Calculated properties

According to r2SCAN+rVV10, tetragonal NiIn2 in P4/mmm has a density of electronic states g(E) within roughly 0.2 eV on either side of the Fermi level of 0.480 states/eV per atom and a mean Fermi velocity ⟨vF⟩ of 7.618 10⁵ m/s.

According to PET-MAD-S 1.6 (machine-learned potential), monoclinic MgCd2BeTe4 in Pm (remark: without LO-TO splitting) has a highest Γ-point phonon frequency of 424 cm^-1.